Fe7Co (space group I4/mmm)
functional: DFT-r2SCAN
total magnetic moment per atom: 2.54 μ_B/atom

Ca<sub>6</sub>IrSb<sub>2</sub> (space group P-62m, hexagonal)
functional: r2SCAN+rVV10
average Bader volume per Ca atom: 16.2 Å^3
average Bader volume per Ir atom: 55.5 Å^3
average Bader volume per Sb atom: 53.3 Å^3

GdPt<sub>2</sub>Si<sub>2</sub> (space group P4/nmm, tetragonal)
functional: DFT-r2SCAN
unscreened Drude plasma energy: 4.27 eV
lowest bare plasma energy over all polarisations: 3.32 eV
energy of the lowest plasmon mode: 18.72 eV
plasmonic figure of merit −ε′/ε″ at 633 nm: 0.14
solar absorptance of an opaque sample: 44 %
luminous transmittance of a 10 nm thick film: 38 %

Cs<sub>2</sub>Gd<sub>6</sub>N<sub>2</sub>Te<sub>7</sub> (space group C2/m, monoclinic)
functional: r2SCAN+rVV10
energy separation to the next valence band of the same spin: 0.31 eV

Hg<sub>2</sub>SnBr<sub>6</sub> (space group P-1, triclinic)
functional: DFT-HSE06
theoretical energy gap: 2.39 eV

CuNi2Se4 (space group Cmmm)
functional: DFT-r2SCAN
C<sub>44</sub>: 35.0 GPa
C<sub>55</sub>: 28.9 GPa
C<sub>66</sub>: 29.1 GPa

Sr<sub>2</sub>Pd<sub>4</sub>ZnSn<sub>3</sub> (space group P-4m2, tetragonal)
functional: DFT-r2SCAN
D(E<sub>F</sub>) with spin-orbit interaction: 0.48 per eV per atom

CsHgScSe3 (space group Cmcm)
functional: r2SCAN+rVV10 shifted to the HSE06 gap
static refractive index n(0): 2.55
high-frequency dielectric constant ε<sub>∞</sub>: 6.51
index of refraction at 589 nm: 2.86
long-wavelength birefringence: 0.327
birefringence at 589 nm: 0.533
direct optical absorption onset E<sub>onset</sub> at 1 μm⁻¹: 2.39 eV

HfMo<sub>2</sub>Al<sub>2</sub> (space group P4/mbm, tetragonal)
functional: DFT-r2SCAN
occupation n_5d per Hf atom: 2.9
E<sub>F</sub>-referenced center of mass of the occupied Hf 5d partial DOS: -2.34 eV
occupation n_4d per Mo atom: 5.5
E<sub>F</sub>-referenced center of mass of the occupied Mo 4d partial DOS: -2.19 eV
occupation n_3p per Al atom: 2.1
E<sub>F</sub>-referenced center of mass of the occupied Al 3p partial DOS: -3.23 eV

Mg<sub>4</sub>CuAu<sub>3</sub> (space group R-3m, rhombohedral)
functional: DFT-r2SCAN
plasma frequency: 8.07 eV
rms band velocity at the Fermi level: 12.5 ×10⁵ m/s
resistivity–mean free path product (ρλ): 9.71 ×10⁻¹⁶ Ω m²
minimum plasma energy ħω_p: 7.77 eV
maximum plasma energy ħω_p: 8.22 eV
ρ × λ (best axis): 9.38 ×10⁻¹⁶ Ω m²

Ba<sub>3</sub>V<sub>2</sub>O<sub>7</sub> (space group I4/mmm, tetragonal)
functional: r2SCAN+U
total magnetic moment per atom: 0.00 μ_B/atom

Li<sub>3</sub>Al<sub>3</sub>SiO<sub>8</sub> (space group R-3m, rhombohedral)
functional: DFT-r2SCAN
energy spacing of the two uppermost valence bands: 0.14 eV

SrFe<sub>3</sub>(CO<sub>3</sub>)<sub>4</sub> (space group R3, rhombohedral)
functional: r2SCAN+U
V<sub>zz</sub> at the Sr nucleus: -3.58 ×10²¹ V/m²
EFG asymmetry parameter η at the Sr site: 0.00
absolute value of eQV_zz/h at the strontium nucleus: 26.4 MHz
max. NQR freq. (Sr): 4.39 MHz
V<sub>zz</sub> at the Fe nucleus: 19.5 ×10²¹ V/m²
EFG asymmetry parameter η at the Fe site: 0.11

Zn2Ga9Al (space group P4/mmm)
functional: DFT-r2SCAN
R at λ = 450 nm: 92 %
R at λ = 550 nm: 92 %
R at λ = 633 nm: 89 %
R at λ = 650 nm: 90 %

Zr2GaN (space group R-3m)
functional: DFT-r2SCAN
bulk modulus B: 152 GPa

Cs6SF4 (space group Cmcm)
functional: r2SCAN+rVV10
average Bader charge of Cs: 0.84 e
average Bader charge of S: -1.47 e
average Bader charge of F: -0.89 e

Mg<sub>2</sub>Pd<sub>21</sub>P<sub>6</sub> (space group Fm-3m, cubic)
functional: DFT-r2SCAN
perceptual lightness L*: 80
CIELAB a*: -3
b* coordinate in CIELAB colour space: 12
C*: 12

TiCuZn (space group P4/nmm, tetragonal)
functional: DFT-r2SCAN
bandwidth of hyperbolic dispersion: 0.00 eV
⟨ε<sub>2</sub>^inter⟩ (800–2500 nm): 36

Rb4AuO (space group Cmcm)
functional: r2SCAN+rVV10
bulk resistivity times mean free path along the axis where the product is largest: 291 ×10⁻¹⁶ Ω m²

K<sub>5</sub>OBr<sub>2</sub>Cl (space group Immm, orthorhombic)
functional: r2SCAN+rVV10
average volume per atom: 30.9 A^3/atom

Ba<sub>2</sub>Sr<sub>2</sub>In<sub>3</sub> (space group R-3m, rhombohedral)
functional: DFT-r2SCAN
remark: metallic, and in good metals electrons carry most of the heat
K/μ: 1.59
longitudinal wave velocity: 2.82 km s⁻¹
shear wave velocity: 1.65 km s⁻¹
mean sound velocity v<sub>m</sub>: 1.83 km s⁻¹
Debye temperature: 158 K
minimum lattice thermal conductivity κ<sub>min</sub>: 0.29 W m-1 K-1

Cs<sub>2</sub>Rb<sub>2</sub>TeSe (space group P4mm, tetragonal)
functional: r2SCAN+rVV10
occupation n_5p per Cs atom: 6.0
occupied Cs 5p band centre relative to the VBM: -8.49 eV
occupation n_4p per Rb atom: 6.0
occupied Rb 4p band centre relative to the VBM: -10.90 eV
occupation n_5s per Te atom: 1.8
occupied Te 5s band centre relative to the VBM: -8.75 eV

ZrNbFe<sub>4</sub> (space group P-3m1, trigonal)
functional: DFT-r2SCAN
d<sub>NN</sub>(Fe–Fe): 2.46 Å
distance between the nearest niobium and iron atoms: 2.80 Å
distance between the nearest zirconium and iron atoms: 2.91 Å

P<sub>2</sub>O<sub>3</sub> (space group P2<sub>1</sub>/c, monoclinic)
functional: r2SCAN+rVV10
electron effective mass parallel to the layers: 2.2 m0
electron effective mass for density of states calculations: 3.8 m0
effective density of states in the conduction band at room temperature: 1.9e+20 cm⁻³
gap to the next-higher conduction band: 0.00 eV
m<sub>h</sub>: 1.6 m0
m<sub>h</sub>* (∥ layers): 1.8 m0

RbBBr<sub>4</sub> (space group Cmcm, orthorhombic)
functional: r2SCAN+rVV10
energy above the hull (EAH): 14 meV per atom
cohesive energy: 3.24 eV atom⁻¹
volumetric mass density: 3.49 g/cm^3

Mg2ScSbO6 (space group R3)
functional: DFT-r2SCAN
effective mass of conduction electrons within the a–b plane: 0.52 m0
electron m* (∥ c): 0.62 m0

Sr2Cr2F10·H2O (space group Cmce)
functional: DFT-HSE06
theoretical minimum vertical gap between the valence and conduction bands: 5.23 eV

TaPtSi (space group Pnma)
functional: DFT-r2SCAN
bulk resistivity times mean free path along the axis where the product is largest: 20.3 ×10⁻¹⁶ Ω m²

Sr<sub>2</sub>CaS<sub>3</sub> (space group P-3m1, trigonal)
functional: r2SCAN+rVV10
C<sub>11</sub>: 104 GPa
C<sub>12</sub>: 29.1 GPa
C<sub>13</sub>: 37.2 GPa
C<sub>33</sub>: 97.6 GPa
C<sub>44</sub>: 47.0 GPa
C<sub>14</sub>: 11.7 GPa

Zr6PdSb2 (space group P-62m)
functional: DFT-r2SCAN
plasma frequency: 3.20 eV
rms band velocity at the Fermi level: 3.55 ×10⁵ m/s
resistivity–mean free path product (ρλ): 17.7 ×10⁻¹⁶ Ω m²
minimum plasma energy ħω_p: 1.76 eV
maximum plasma energy ħω_p: 4.94 eV
ρ × λ (best axis): 7.54 ×10⁻¹⁶ Ω m²

YTi<sub>2</sub>Ga<sub>4</sub> (space group I4/mmm, tetragonal)
functional: DFT-r2SCAN
V<sub>zz</sub> at the Y nucleus: 7.71 ×10²¹ V/m²
EFG asymmetry parameter η at the Y site: 0.00
V<sub>zz</sub> at the Ti nucleus: -2.40 ×10²¹ V/m²
EFG asymmetry parameter η at the Ti site: 0.00
absolute value of eQV_zz/h at the titanium nucleus: 14.3 MHz
max. NQR freq. (Ti): 3.07 MHz

TaOF<sub>3</sub> (space group Cmcm, orthorhombic)
functional: DFT-HSE06
theoretical energy gap: 4.85 eV